First-principles data

## a-InGaZnO₄ obtained at a quenching rate of 270 K ps⁻¹, O atom (bonded to 3 In; 2.84 Å from the defect) at interstitial H (charge -1; as H on metal; nearest metals In at 1.8 Å, In at 1.9 Å, In at 2.6 Å, Zn at 3.2 Å and In at 3.6 Å)
r²SCAN results
remark: not checked against measurements; a learned potential made the glass; usually not the lowest form at this charge; without the cell's charged background, about 0.2 eV higher per unit of positive charge; with the core hole its sign may differ
initial-state contribution to the O 1s binding energy shift from the average over O atoms in the defect-free film: -0.56 eV
ΔEB(O 1s, initial state) with respect to the same site in the defect-free cell: -0.29 eV

## amorphous Ga-Zn mixed oxide with a molar Ga-to-Zn ratio of 1:5, O atom (bonded to 1 Ga and 2 Zn; 3.10 Å from the defect) at an O vacancy holding one H (charge +1; as H on metal; the missing O was bonded to 1 Ga and 2 Zn; nearest metals Ga at 1.9 Å, Zn at 2.0 Å, Zn at 2.6 Å, Zn at 2.8 Å and Zn at 2.9 Å)
r²SCAN results
remark: not checked against measurements; a learned potential made the glass; includes a lasting rearrangement of the glass; without the cell's charged background, about 0.2 eV higher per unit of positive charge; with the core hole its sign may differ
initial-state contribution to the O 1s binding energy shift from the average over O atoms in the defect-free film: -0.26 eV
ΔEB(O 1s, initial state) with respect to the same site in the defect-free cell: 0.27 eV

## amorphous In-Ga oxide (In:Ga = 1:1), O atom (bonded to 1 In and 2 Ga; to 2 In and 2 Ga without the defect; 2.55 Å from the defect) at an O vacancy holding one H (charge -1; as H on metal; the missing O was bonded to 1 In and 2 Ga; nearest metals In at 1.5 Å, Ga at 1.7 Å, Ga at 2.7 Å, Ga at 3.5 Å and In at 3.7 Å)
r²SCAN results
remark: not checked against measurements; a learned potential made the glass; metals trap two of the electrons, and in HSE06 such forms are almost never as stable as charge +1; without the cell's charged background, about 0.2 eV higher per unit of positive charge; with the core hole its sign may differ
initial-state contribution to the O 1s binding energy shift from the average over O atoms in the defect-free film: -0.19 eV
ΔEB(O 1s, initial state) with respect to the same site in the defect-free cell: -0.29 eV

## non-crystalline In–Ga–Zn oxide with [In]:[Ga]:[Zn] = 1:3:2, O atom (bonded to 3 Ga and 1 Zn; to 2 Ga and 1 Zn without the defect; 1.85 Å from the defect) at an O vacancy (charge +2; the missing O was bonded to 3 Ga; nearest metals Ga at 1.9 Å, Ga at 1.9 Å, Ga at 2.4 Å, Zn at 2.7 Å and Zn at 3.1 Å)
r²SCAN results
remark: not checked against measurements; a learned potential made the glass; without the cell's charged background, about 0.2 eV higher per unit of positive charge; with the core hole its sign may differ
initial-state contribution to the O 1s binding energy shift from the average over O atoms in the defect-free film: 1.76 eV
ΔEB(O 1s, initial state) with respect to the same site in the defect-free cell: 1.60 eV

## non-crystalline In–Ga–Zn oxide with [In]:[Ga]:[Zn] = 2:1:3, O atom (bonded to 1 In and 3 Zn; 3.92 Å from the defect) at an O vacancy holding one H (charge -1; as H on metal; the missing O was bonded to 2 In and 2 Zn; nearest metals Zn at 1.9 Å, In at 1.9 Å, Zn at 2.3 Å, In at 2.6 Å and Zn at 3.7 Å)
r²SCAN results
remark: not checked against measurements; a learned potential made the glass; it may ionize in a larger cell; metals trap two of the electrons, and in HSE06 such forms are almost never as stable as charge +1; without the cell's charged background, about 0.2 eV higher per unit of positive charge; with the core hole its sign may differ
initial-state contribution to the O 1s binding energy shift from the average over O atoms in the defect-free film: -0.66 eV
ΔEB(O 1s, initial state) with respect to the same site in the defect-free cell: -0.02 eV

## non-crystalline In–Ga–Zn oxide with [In]:[Ga]:[Zn] = 2:1:2, O atom (bonded to 3 In and 1 Zn; 3.52 Å from the defect) at interstitial H (charge -1; as H on metal; nearest metals In at 1.8 Å, Zn at 1.8 Å, In at 3.0 Å, Zn at 3.1 Å and Zn at 3.2 Å)
r²SCAN results
remark: not checked against measurements; a learned potential made the glass; usually not the lowest form at this charge; without the cell's charged background, about 0.2 eV higher per unit of positive charge; with the core hole its sign may differ
initial-state contribution to the O 1s binding energy shift from the average over O atoms in the defect-free film: -0.39 eV
ΔEB(O 1s, initial state) with respect to the same site in the defect-free cell: 0.02 eV

## amorphous In-Ga-Zn oxide (In:Ga:Zn = 1:3:6), O atom (bonded to 2 Ga and 2 Zn; 3.13 Å from the defect) at an O vacancy (charge 0; the missing O was bonded to 1 Ga and 3 Zn; nearest metals Zn at 2.1 Å, Zn at 2.1 Å, Zn at 2.5 Å, Ga at 2.6 Å and Ga at 3.1 Å)
r²SCAN results
remark: not checked against measurements; a learned potential made the glass; with the core hole its sign may differ
initial-state contribution to the O 1s binding energy shift from the average over O atoms in the defect-free film: 0.03 eV
ΔEB(O 1s, initial state) with respect to the same site in the defect-free cell: -0.37 eV

## amorphous Ga-Zn oxide (Ga:Zn = 5:1), O atom (bonded to 2 Ga and 1 Zn; 3.52 Å from the defect) at an O vacancy (charge +2; the missing O was bonded to 2 Ga and 1 Zn; nearest metals Ga at 2.0 Å, Zn at 2.4 Å, Ga at 2.9 Å, Ga at 3.0 Å and Ga at 3.1 Å)
r²SCAN results
remark: not checked against measurements; a learned potential made the glass; includes a lasting rearrangement of the glass; without the cell's charged background, about 0.2 eV higher per unit of positive charge; with the core hole its sign may differ
initial-state contribution to the O 1s binding energy shift from the average over O atoms in the defect-free film: -0.34 eV
ΔEB(O 1s, initial state) with respect to the same site in the defect-free cell: -0.04 eV

## amorphous In-Ga-Zn oxide (In:Ga:Zn = 1:2:1), O atom (bonded to 1 In and 2 Ga; 2.87 Å from the defect) at an O vacancy holding one H (charge -1; as H on metal; the missing O was bonded to 1 In and 2 Ga; nearest metals In at 1.6 Å, Ga at 1.7 Å, Ga at 2.0 Å, Zn at 3.4 Å and In at 3.8 Å)
r²SCAN results
remark: not checked against measurements; a learned potential made the glass; metals trap two of the electrons, and in HSE06 such forms are almost never as stable as charge +1; without the cell's charged background, about 0.2 eV higher per unit of positive charge; with the core hole its sign may differ
initial-state contribution to the O 1s binding energy shift from the average over O atoms in the defect-free film: -0.41 eV
ΔEB(O 1s, initial state) with respect to the same site in the defect-free cell: 0.02 eV

## amorphous In-Ga-Zn oxide (In:Ga:Zn = 2:2:1), O atom (bonded to 1 In, 1 Ga and 1 Zn; 3.30 Å from the defect) at interstitial H (charge +1; as a hydroxyl; nearest metals Ga at 2.4 Å, In at 2.5 Å, Ga at 2.7 Å, Ga at 2.8 Å and In at 3.2 Å)
r²SCAN results
remark: not checked against measurements; a learned potential made the glass; without the cell's charged background, about 0.2 eV higher per unit of positive charge; with the core hole its sign may differ
initial-state contribution to the O 1s binding energy shift from the average over O atoms in the defect-free film: -0.12 eV
ΔEB(O 1s, initial state) with respect to the same site in the defect-free cell: 0.33 eV

## non-crystalline In–Ga–Zn oxide with [In]:[Ga]:[Zn] = 2:1:1, O atom (bonded to 1 In, 1 Ga and 1 Zn; 3.54 Å from the defect) at interstitial H (charge +1; as a hydroxyl; nearest metals Zn at 2.4 Å, Ga at 2.5 Å, In at 2.6 Å, In at 2.7 Å and In at 2.7 Å)
r²SCAN results
remark: not checked against measurements; a learned potential made the glass; without the cell's charged background, about 0.2 eV higher per unit of positive charge; with the core hole its sign may differ
initial-state contribution to the O 1s binding energy shift from the average over O atoms in the defect-free film: -0.05 eV
ΔEB(O 1s, initial state) with respect to the same site in the defect-free cell: 0.29 eV

## amorphous Ga-Zn mixed oxide with a molar Ga-to-Zn ratio of 1:2, O atom (bonded to 1 Ga and 2 Zn; 4.00 Å from the defect) at an O vacancy holding one H (charge +1; as H on metal; the missing O was bonded to 4 Zn; nearest metals Zn at 1.8 Å, Zn at 2.0 Å, Zn at 2.5 Å, Zn at 3.0 Å and Ga at 3.0 Å)
r²SCAN results
remark: not checked against measurements; a learned potential made the glass; without the cell's charged background, about 0.2 eV higher per unit of positive charge; with the core hole its sign may differ
initial-state contribution to the O 1s binding energy shift from the average over O atoms in the defect-free film: -0.29 eV
ΔEB(O 1s, initial state) with respect to the same site in the defect-free cell: 0.09 eV

## am-In₂O₃, O atom (bonded to 4 In; 2.81 Å from the defect) at interstitial H (charge +1; as a hydroxyl; nearest metals In at 2.4 Å, In at 2.4 Å, In at 2.8 Å, In at 2.9 Å and In at 3.3 Å)
r²SCAN results
remark: not checked against measurements; a learned potential made the glass; without the cell's charged background, about 0.2 eV higher per unit of positive charge; with the core hole its sign may differ
initial-state contribution to the O 1s binding energy shift from the average over O atoms in the defect-free film: 0.34 eV
ΔEB(O 1s, initial state) with respect to the same site in the defect-free cell: 0.03 eV

## amorphous In-Ga-Zn oxide (In:Ga:Zn = 4:1:1), O atom (of a hydroxyl; neighbours Zn at 2.04 Å (which has 4 O), In at 2.15 Å (6 O), In at 2.18 Å (6 O); H at 1.023 Å; 1.02 Å from the defect) at interstitial H (charge -1; as a hydroxyl; nearest metals In at 2.4 Å, Zn at 2.6 Å, In at 2.8 Å, In at 2.8 Å and In at 3.1 Å)
r²SCAN results
remark: not checked against measurements; a learned potential made the glass; metals trap two of the electrons, and in HSE06 such forms are almost never as stable as charge +1; includes a lasting rearrangement of the glass; without the cell's charged background, about 0.2 eV higher per unit of positive charge; with the core hole its sign may differ
initial-state contribution to the O 1s binding energy shift from the average over O atoms in the defect-free film: 0.19 eV
ΔEB(O 1s, initial state) with respect to the same site in the defect-free cell: -0.04 eV

## non-crystalline In–Ga–Zn oxide with [In]:[Ga]:[Zn] = 3:1:2, O atom (bonded to 3 In and 1 Zn; 2.16 Å from the defect) at interstitial H (charge +1; as a hydroxyl; nearest metals Zn at 2.3 Å, Zn at 2.5 Å, Zn at 2.5 Å, In at 2.6 Å and In at 2.7 Å)
r²SCAN results
remark: not checked against measurements; a learned potential made the glass; without the cell's charged background, about 0.2 eV higher per unit of positive charge; with the core hole its sign may differ
initial-state contribution to the O 1s binding energy shift from the average over O atoms in the defect-free film: -0.27 eV
ΔEB(O 1s, initial state) with respect to the same site in the defect-free cell: -0.09 eV

## amorphous In-Zn mixed oxide with a molar In-to-Zn ratio of 1:1, O atom (bonded to 3 In and 1 Zn; 3.52 Å from the defect) at an O vacancy holding two H (charge +2; as one H on metal and a hydroxyl; the missing O was bonded to 4 In; nearest metals In at 2.0 Å, In at 2.1 Å, In at 2.4 Å, In at 2.6 Å and In at 3.5 Å)
r²SCAN results
remark: not checked against measurements; a learned potential made the glass; without the cell's charged background, about 0.2 eV higher per unit of positive charge; with the core hole its sign may differ
initial-state contribution to the O 1s binding energy shift from the average over O atoms in the defect-free film: -0.17 eV
ΔEB(O 1s, initial state) with respect to the same site in the defect-free cell: 0.09 eV

## non-crystalline In–Ga–Zn oxide with [In]:[Ga]:[Zn] = 4:2:3, O atom (bonded to 2 In and 2 Zn; 3.54 Å from the defect) at interstitial H (charge +1; as a hydroxyl; nearest metals Zn at 2.5 Å, In at 2.6 Å, Ga at 2.6 Å, In at 3.3 Å and Ga at 3.4 Å)
r²SCAN results
remark: not checked against measurements; a learned potential made the glass; includes a lasting rearrangement of the glass; without the cell's charged background, about 0.2 eV higher per unit of positive charge; with the core hole its sign may differ
initial-state contribution to the O 1s binding energy shift from the average over O atoms in the defect-free film: -0.03 eV
ΔEB(O 1s, initial state) with respect to the same site in the defect-free cell: -0.08 eV

## amorphous In-Ga-Zn oxide (In:Ga:Zn = 5:1:3), O atom (bonded to 2 In and 1 Zn; to 3 In and 1 Zn without the defect; 3.50 Å from the defect) at interstitial H (charge -1; as H on metal; nearest metals Zn at 1.7 Å, In at 1.7 Å, Zn at 2.5 Å, In at 3.1 Å and In at 3.3 Å)
r²SCAN results
remark: not checked against measurements; a learned potential made the glass; usually not the lowest form at this charge; without the cell's charged background, about 0.2 eV higher per unit of positive charge; with the core hole its sign may differ
initial-state contribution to the O 1s binding energy shift from the average over O atoms in the defect-free film: -0.08 eV
ΔEB(O 1s, initial state) with respect to the same site in the defect-free cell: -0.01 eV

## amorphous In-Ga-Zn oxide (In:Ga:Zn = 2:3:1), O atom (bonded to 1 In, 1 Ga and 1 Zn; 2.84 Å from the defect) at interstitial H (charge -1; as H on metal; nearest metals Zn at 1.6 Å, Ga at 1.9 Å, Zn at 2.3 Å, Ga at 2.8 Å and Ga at 3.0 Å)
r²SCAN results
remark: not checked against measurements; a learned potential made the glass; usually not the lowest form at this charge; without the cell's charged background, about 0.2 eV higher per unit of positive charge; with the core hole its sign may differ
initial-state contribution to the O 1s binding energy shift from the average over O atoms in the defect-free film: -0.22 eV
ΔEB(O 1s, initial state) with respect to the same site in the defect-free cell: -0.28 eV

## amorphous Ga-Zn mixed oxide with a molar Ga-to-Zn ratio of 2:1, O atom (bonded to 3 Ga; 1.75 Å from the defect) at interstitial H (charge +1; as a hydroxyl; nearest metals Ga at 2.4 Å, Zn at 2.5 Å, Zn at 2.5 Å, Ga at 2.7 Å and Ga at 2.8 Å)
r²SCAN results
remark: not checked against measurements; a learned potential made the glass; without the cell's charged background, about 0.2 eV higher per unit of positive charge; with the core hole its sign may differ
initial-state contribution to the O 1s binding energy shift from the average over O atoms in the defect-free film: 0.12 eV
ΔEB(O 1s, initial state) with respect to the same site in the defect-free cell: 0.24 eV

## amorphous In-Ga oxide (In:Ga = 3:1), O atom (bonded to 2 In and 2 Ga; to 1 In and 2 Ga without the defect; 2.84 Å from the defect) at an O vacancy (charge 0; the missing O was bonded to 3 In and 1 Ga; nearest metals Ga at 1.5 Å, In at 1.8 Å, In at 2.4 Å, In at 3.3 Å and Ga at 3.3 Å)
r²SCAN results
remark: not checked against measurements; a learned potential made the glass; with the core hole its sign may differ
initial-state contribution to the O 1s binding energy shift from the average over O atoms in the defect-free film: 0.45 eV
ΔEB(O 1s, initial state) with respect to the same site in the defect-free cell: 0.12 eV

## amorphous In-Zn mixed oxide with a molar In-to-Zn ratio of 1:3, O atom (bonded to 1 In and 3 Zn; 2.84 Å from the defect) at interstitial H (charge +1; as a hydroxyl; nearest metals Zn at 2.4 Å, Zn at 2.4 Å, Zn at 2.4 Å, In at 2.5 Å and In at 2.7 Å)
r²SCAN results
remark: not checked against measurements; a learned potential made the glass; without the cell's charged background, about 0.2 eV higher per unit of positive charge; with the core hole its sign may differ
initial-state contribution to the O 1s binding energy shift from the average over O atoms in the defect-free film: 0.14 eV
ΔEB(O 1s, initial state) with respect to the same site in the defect-free cell: 0.11 eV